{"formula": "AgCuF6", "sg": "R-3", "case": "zinc dopant on a copper site, 1-in-4 replacement", "xc": "r2SCAN", "cell length a [Å]": 5.042, "unit-cell edge length c [Å]": 13.71, "mean dopant–neighbour distance over the 6 closest atoms [Å]": 1.960, "ΔV_atom/V_atom [%]": 0.736}